We ran DFT (LDA) on Nb2Ta2AsN3 [C2] and found that its mean distance from the N site to its 6 nearest neighbours is 2.298 Å.

We ran DFT-PBEsol on AlInCu2O4 [C2/m] and found that its shortest distance from Al to its first shell of neighbours is 1.908 Å and its longest distance from Al to its first shell of neighbours is 1.973 Å.

When Pt2NCl [P-4m2] is calculated with DFT-PBEsol, the volume is 15.0 Å³/atom.

We ran PET-OMat-S (machine-learned potential) on HgKBr3 [R-3c] and found that its volume is 34.1 Å³/atom.